The band of the C-H stretch of CH3 bonded to N (the 3rd highest in wavenumber of 3 such; one mode per cell) at the reacting site after the step Hf(NMe2)4 → Hf(NMe2)3* + NMe2* on clean (100) face of germanium with p(2×2)-ordered buckled dimers (1.3 nm² cell) was studied in rev-vdW-DF2 (remark: not checked against measurements; the product may have lower forms), where its IIR per cell (E ⊥ surface) equals 14 km/mol.
The band of the rock of CH3 bonded to N (the 3rd highest in wavenumber of 3 such; one mode per cell) at the reacting site before the step SiMe3* → SiMe2* + Me* (earlier: SiMe3(NMe2) dissociates at its bond to NMe2) on bare Ir(111) (1.0 nm² cell) was studied in rev-vdW-DF2 (remark: such values missed their lab check in r2SCAN+rVV10), where its harmonic vibrational wavenumber ν̃ equals 1040 cm-1.